Rb2TcI4Br2 (#139) was studied in r2SCAN+rVV10, where its E(VB) − E(VB−1) in the spin channel of the valence-band maximum equals 0.24 eV.
C10H10Cl2N2O2 (#4) was studied in r2SCAN+rVV10, where its energy above hull (E_hull) equals 334 meV atom⁻¹, its atomization energy per atom equals 4.75 eV per atom and its volumetric mass density equals 1.58 g/cm^3.